Ni3Cu3V2 (Pmmm), +3.6% [010] uniaxial strain
functional: DFT (PBEsol)
average volume per atom: 11.6 Å³ per atom

PbCd2STe2 (Imm2), +1.5% biaxial strain in the (001) plane
functional: PET-OMAD-S (machine-learned potential)
elastic strain energy: 1.259 meV per atom
direction-averaged in-plane stress σip (positive for tension): 0.391 GPa

InBiSb2Te6 (C2), C2-ordered, unlike-pair fraction 58%
functional: r2SCAN meta-GGA
remark: doubtful: it includes the strain energy of another functional's geometry
E_f: -0.08 eV atom⁻¹

FeIrScB2 (I-4m2)
functional: DFT (PBEsol)
bulk modulus: 219 GPa

InAl5P2As4 (P3m1)
functional: PET-OMAD-S (machine-learned potential)
average volume per atom: 22.8 Å³ per atom

Sr2FePtO6 (R-3), on the lattice of Ca2FePtO6
functional: DFT (PBEsol)
net magnetization: 0.39 Bohr magnetons per atom

Co2FeTi2 (Immm), +1% [001] uniaxial strain
functional: PBEsol+DMFT
largest long-lived d-shell local moment in the paramagnetic state: 1.063 μB
instantaneous d-shell moment (maximum over sites): 2.017 μB
m*/m_band: 1.896

Bi2Te3 (R-3c)
functional: DFT (PBEsol)
electron effective mass: 0.13 m_0
experiment: Bi2Te3 (tetradymite, R-3m): electron mass 0.58 m_e (density-of-states)

Sr3Ga3Ge2TaO14 (P321)
functional: r2SCAN meta-GGA
electron effective mass: 0.45 m_0

IrFe3N (Pm-3m)
functional: r2SCAN meta-GGA
remark: doubtful; without LO-TO splitting
highest optical phonon frequency at Γ: 688 cm-1

Sn2TeSe (P-6m2)
functional: HSE06 hybrid DFT
theoretical band gap Eg: 0.00 eV

BT2 (Pnma), biaxially strained by +0.75% in the (100) plane
functional: rigid-ion Morse (force field)
elastic strain energy: 0.876 meV per atom
direction-averaged in-plane stress σip (positive for tension): 1.347 GPa

ZnBaSb2 (P4/nmm)
functional: DFT (PBEsol)
near-Fermi-level density of states (DOS, window half-width ≈ 0.2 eV): 0.168 states/eV per atom

BiInHf4 (Cmmm)
functional: PET-MAD-S 1.6 (machine-learned potential)
average volume per atom: 22.3 Å³ per atom

InCd2SbO6 (R3), +0.75% [0001] uniaxial strain
functional: HSE06 hybrid DFT
theoretical band gap Eg: 2.37 eV

ordered Hg0.4Mg0.6S0.8Se0.2 (R3m)
functional: DFT (PBEsol)
E_f: -0.88 eV atom⁻¹

Tl2WBr6 (Fm-3m), -3% biaxial strain in the (111) plane
functional: r2SCAN meta-GGA
average volume per atom: 29.5 Å³ per atom

MgCo2Pd9 (I4/mmm)
functional: PET-OMat-S (machine-learned potential)
average volume per atom: 14.8 Å³ per atom

bromoform (CHBr3) (P63), at 3 GPa
functional: rVV10
minimum optical phonon frequency ω_min at the Γ point (imaginary modes negative): 54.28 cm-1

ordered Cd0.75Hg0.25S (Amm2), biaxially strained by +1.5% in the (010) plane
functional: Stillinger-Weber (force field)
average volume per atom: 27.9 Å³ per atom

MoHfS2Te2 (P-6m2)
functional: SCAN
remark: doubtful: it includes the strain energy of another functional's geometry
E_f: -0.67 eV atom⁻¹

GaCo2Ge (Fm-3m), uniaxial ε_[111] = +2.25%, ε⊥ = 0
functional: WC
net magnetization: 0.29 Bohr magnetons per atom

ordered Mg0.25Hg0.75S0.25Te0.75 (R3m)
functional: M06
theoretical Eg (direct): 0.700 eV

hexagonal La2O3 (P-3m1), +4.5% shear strain between [1-100] and [0001]
functional: HSE06 hybrid DFT
mean nearest-neighbor separation: 2.423 angstrom
minimum first-shell coordination distance d_min of O: 2.358 angstrom
longest O–X distance (X = first-shell neighbor): 2.813 angstrom

VSeS (R-3m), at the lattice parameters of TaSeS
functional: DFT-LDA
net magnetization: 0.30 Bohr magnetons per atom

VNiO4 (P2/c), -2.25% [010] uniaxial strain
functional: mBEEF
near-Fermi-level density of states (DOS, window half-width ≈ 0.4 eV): 0.236 states/eV per atom
spin polarisation near the Fermi level: 91.64 %
maximum site-projected spin moment: 0.895 μB

Ni2CoMn (Pmmm)
functional: DFT (PBEsol)
near-Fermi-level density of states (DOS, window half-width ≈ 0.4 eV): 1.276 states/eV per atom
maximum site-projected spin moment: 2.845 μB

Co4La2GeSb3 (P-4m2)
functional: DFT-LDA
net magnetization: 0.16 Bohr magnetons per atom

boron monosulfide (P63mc)
functional: r2SCAN meta-GGA
near-Fermi-level density of states (DOS, window half-width ≈ 0.2 eV): 0.311 states/eV per atom

AuLaSe2 (Pnnm)
functional: MACE-MPA-0 (machine-learned potential)
E_f: -1.29 eV atom⁻¹

LaYO3 (R-3), -0.75% biaxial strain in the (11-20) plane
functional: HSE06 hybrid DFT
theoretical band gap Eg: 5.50 eV

PdCrSe4 (P2/m)
functional: HSE06 hybrid DFT
theoretical band gap Eg: 0.00 eV